Calculated properties

compound, system, method, remark, core-level Zr 3d binding-energy shift (relative to the mean line inside the amorphous ZrO2 without the defect) [eV]
a-ZrO2 on a-Al2O3, Zr atom (bonded to 5 O at 2.00 to 2.13 Å; 2.4 Å from the defect's centre; 0.4 Å into the amorphous ZrO2 from the interface) at an O vacancy (charge 0; 2.0 Å into the amorphous Al2O3 from the interface) in a stack, r2SCAN ΔSCF on HSE06 geometries, atoms' shifts narrowly missed their lab check; one small model of the interface, -0.43